{"formula": "BCl3 on a-SiO2 with 4.1 F per nm²", "case": "coverage 0.69 per nm², reacted: split into BCl2 (on O) and Cl (on Si), 1 B-Cl bond opened", "xc": "RPBE-D3//r2SCAN+rVV10", "remark": "not checked against measurements; one small patch, and a learned potential made the glass; the surface is metastable, as it has a lower form; other products may be lower", "reactive chemisorption energy, gas-phase reference (negative = exothermic) [eV]": -1.22}
{"formula": "oxygen interstitial (O_i) in a-InGaZnO4 quenched at a rate of 270 K/ps", "case": "at a site where it rests at charge 0 as a peroxide ion, with O bonded to Ga at 1.90 Å, Ga at 2.04 Å, and O bonded to In at 2.31 Å, Zn at 2.31 Å, In at 2.63 Å", "xc": "r²SCAN", "remark": "a learned potential made the glass; not checked against measurements, and a related check on crystals missed; one site in one model", "ε(0/2-) − Ev [eV]": 0.58}
{"formula": "clean monoclinic HfO2(-111) surface", "case": "F atom (in F3Si; bonded to Si; one of 2 alike) of reacted SiF4 (split into F3Si (on Hf and O) and F (on Hf)), adsorbed at a surface density of 0.76 × 10¹⁴ per cm²", "xc": "r2SCAN+rVV10", "remark": "other products may be lower", "d_F-Si [angstrom]": 1.56, "perpendicular height above the outermost heavy atom of the adsorbate-free substrate [angstrom]": 2.4}
{"formula": "alpha-trisilicon tetranitride", "case": "sulfur incorporated on the nitrogen sublattice (S_N), 6c Wyckoff site, 3 Si neighbors, mean distance 1.73 Å", "xc": "r2SCAN with HSE06 band edges", "remark": "an unsure finite-size correction; a charge may not be stable; the host's gap may be too narrow; this method missed its lab check", "ε(2-/3-) − Ev [eV]": 5.22, "Ec − ε(2-/3-) [eV]": 0.91}